Calculated properties

crystal & case & theory & remark & distance from Ru to its nearest atom [Å] \\
\hline
an extra Ru atom in amorphous As2Se3 & charge +3, mean over cells' lowest sites & r2SCAN & this method missed its lab check; a learned potential made the glass; charge or spin leaves the guest in some cells; the guest binds to a flaw of the glass in some cells & 2.42 \\